Within r²SCAN+rVV10, (C12H10O4N2)Cl2 (space group C2) is found to have a conduction-band effective mass of 6.90 m_e.
Within r²SCAN+rVV10, Hg2AsCl2 (space group C2/m) is found to have a conduction-band effective mass of 0.31 m_e.
BaYCuTeSe2 (space group Cmcm) was studied in r²SCAN+rVV10, where its conduction-band effective mass equals 0.61 m_e.
Within r²SCAN+U, Ti2V2O7 (space group C2/m) is found to have a conduction-band effective mass of 7.40 m_e.
SrSb2S4 (space group P21/c) was studied in r²SCAN+rVV10, where its conduction-band effective mass equals 2.20 m_e.
Within r2SCAN, NaP7 (space group I4_1/acd) is found to have a conduction-band effective mass of 1.90 m_e.
Pb3MnBr8 (space group C222) was studied in r²SCAN+U+rVV10, where its conduction-band effective mass equals 0.36 m_e.
NaSrBr2Cl (space group Cmcm) was studied in r²SCAN+rVV10, where its conduction-band effective mass equals 0.41 m_e.